DFT results

When orthorhombic Ag1 B1 Ti1 [Cmcm, no. 63] (+2.4% biaxial strain parallel to (100), zero out-of-plane strain) is calculated with DFT-PBEsol (remark: without LO-TO splitting), the highest-frequency Γ mode without LO–TO splitting is 775 1/cm.